Calculated properties

Within r2SCAN+D4, Br<sub>I</sub> in antimony selenoiodide (SbSeI) (P2<sub>1</sub>/c, monoclinic) (site fraction 1/12) (remark: doubtful: it includes the strain energy of another functional's geometry) is found to have a substitution energy of -0.29 eV.